LDA (SIESTA, on a learned potential's structure, single-ζ) run on S-doped Mo Σ13(320) GB (S_i at site 1 + S_Mo at the tight site) finished: specific resistance = 1.016 fΩ m²
LDA (CP2K, unrelaxed, minimal basis) run on Cu Σ3(110) twist GB + S_Cu (large-volume site) finished: specific resistance = 0.5438 fΩ m²
r2SCAN (our DFT code, on a learned potential's structure, lead ang: 28, transmission mesh ang: 130) run on a Σ3(111) grain boundary in Mo with O in hole 1 finished: specific resistance = 0.9113 fΩ m²
r2SCAN (our DFT code, on a learned potential's structure) run on a Σ5(310) grain boundary in Cu finished: specific resistance = 0.155 fΩ m²
LDA (SIESTA, unrelaxed, minimal basis) run on (10-13) boundary between two Ru grains finished: specific resistance = 0.2384 fΩ m²
LDA (SIESTA, on a learned potential's structure, single-ζ) run on Σ9(221) GB in Mo finished: specific resistance = 0.7461 fΩ m²
LDA (SIESTA, on a learned potential's structure, single-ζ) run on (11-24) grain boundary in Ru with S at interstitial site 1, in a 2-fold supercell finished: specific resistance = 0.6332 fΩ m²
LDA (SIESTA, on a learned potential's structure, single-ζ) run on (21-30) Ru GB with F solute in interstitial void 1 finished: specific resistance = 0.872 fΩ m²